First-principles data

We ran r²SCAN on AlPtPdY in P-6m2 and found that its spectral extent of optical hyperbolicity is 0.00 eV and its avg. Im ε_inter for λ from 800 to 2500 nm is 38. When Ni2YLaGe2 in P-3m1 is calculated with r²SCAN, the spectral extent of optical hyperbolicity is 0.00 eV and the avg. Im ε_inter for λ from 800 to 2500 nm is 35. When RuNiGe in Cm is calculated with r²SCAN, the spectral extent of optical hyperbolicity is 0.00 eV and the avg. Im ε_inter for λ from 800 to 2500 nm is 47. We ran r²SCAN on AlZn2Sc in Amm2 and found that its spectral extent of optical hyperbolicity is 0.00 eV and its avg. Im ε_inter for λ from 800 to 2500 nm is 41. When ordered SrMg0.5Zn0.5Cu in Ibam is calculated with r²SCAN, the spectral extent of optical hyperbolicity is 0.00 eV and the avg. Im ε_inter for λ from 800 to 2500 nm is 31. We ran r²SCAN on Zn3Sr2Ba in P4/mmm and found that its spectral extent of optical hyperbolicity is 0.00 eV and its avg. Im ε_inter for λ from 800 to 2500 nm is 29. We ran r²SCAN on Y2Cu3Zn in Fmmm and found that its spectral extent of optical hyperbolicity is 0.00 eV and its avg. Im ε_inter for λ from 800 to 2500 nm is 40. When SrCuZn in C2/m is calculated with r²SCAN, the spectral extent of optical hyperbolicity is 0.00 eV and the avg. Im ε_inter for λ from 800 to 2500 nm is 40. We ran r²SCAN on ZrInSeS in R3m and found that its spectral extent of optical hyperbolicity is 0.20 eV and its avg. Im ε_inter for λ from 800 to 2500 nm is 16. When MgCa2Ba in P4mm is calculated with r²SCAN, the spectral extent of optical hyperbolicity is 0.00 eV and the avg. Im ε_inter for λ from 800 to 2500 nm is 37. We ran r2SCAN+rVV10 on CuNb2S4 in P3m1 and found that its spectral extent of optical hyperbolicity is 0.29 eV and its avg. Im ε_inter for λ from 800 to 2500 nm is 2.6. We ran r²SCAN on Mg2RhGe in R3m and found that its spectral extent of optical hyperbolicity is 0.25 eV and its avg. Im ε_inter for λ from 800 to 2500 nm is 27. We ran r²SCAN on RuW5V6 in Immm and found that its spectral extent of optical hyperbolicity is 0.00 eV and its avg. Im ε_inter for λ from 800 to 2500 nm is 40. We ran r²SCAN on Mg9ZnIn2 in P4/mmm and found that its spectral extent of optical hyperbolicity is 0.00 eV and its avg. Im ε_inter for λ from 800 to 2500 nm is 50. When LaScNi2Ga2 in P-3m1 is calculated with r²SCAN, the spectral extent of optical hyperbolicity is 0.00 eV and the avg. Im ε_inter for λ from 800 to 2500 nm is 36. We ran r²SCAN on LaRb2F6 in P-62m and found that its spectral extent of optical hyperbolicity is 0.00 eV and its avg. Im ε_inter for λ from 800 to 2500 nm is 1.7. When Rh9HfSc2 in P4/mmm is calculated with r²SCAN, the spectral extent of optical hyperbolicity is 0.00 eV and the avg. Im ε_inter for λ from 800 to 2500 nm is 56. When NaTlN in C2/m is calculated with r²SCAN, the spectral extent of optical hyperbolicity is 0.43 eV and the avg. Im ε_inter for λ from 800 to 2500 nm is 28. When ZnPtNb in Immm is calculated with r²SCAN, the spectral extent of optical hyperbolicity is 0.00 eV and the avg. Im ε_inter for λ from 800 to 2500 nm is 38. When FeCoNi2 in Cmmm is calculated with r²SCAN, the spectral extent of optical hyperbolicity is 0.00 eV and the avg. Im ε_inter for λ from 800 to 2500 nm is 29. When Rh2CuZn8 in Immm is calculated with r²SCAN, the spectral extent of optical hyperbolicity is 0.00 eV and the avg. Im ε_inter for λ from 800 to 2500 nm is 52. We ran r2SCAN+rVV10 on Ag2Rb2CsCl7 in I4/mmm and found that its spectral extent of optical hyperbolicity is 0.34 eV and its avg. Im ε_inter for λ from 800 to 2500 nm is 6.4. We ran r²SCAN on Fe3ZrGe2 in P63/mmc and found that its spectral extent of optical hyperbolicity is 0.00 eV and its avg. Im ε_inter for λ from 800 to 2500 nm is 38. We ran r²SCAN on Al3Zn2La in C2/m and found that its spectral extent of optical hyperbolicity is 0.00 eV and its avg. Im ε_inter for λ from 800 to 2500 nm is 55.